DFT results

Formula & Symmetry & Case & Theory & Remark & Energy relative to the I212121 order [meV/atom] \\
\hline
GeSSe & C2 & C2-type ordering & RPBE & doubtful: it includes the strain energy of another functional's geometry & 0.545 \\
CuGaSTe & Aem2 & - & optB86b-vdW & doubtful: it includes the strain energy of another functional's geometry & 31.75 \\
BeSiCO & Pm & - & MACE-MPA-0 (machine-learned potential) & - & 12.57 \\
SnSSe & Cc & - & DFT-LDA & doubtful: it includes the strain energy of another functional's geometry & -0.411 \\
SiGe & Cm & - & GFN1-xTB (tight binding) & - & 4.122 \\
Cd2SSe & P-4m2 & P-4m2 order with 67% unlike pairs & SCAN & doubtful: it includes the strain energy of another functional's geometry & 1.704 \\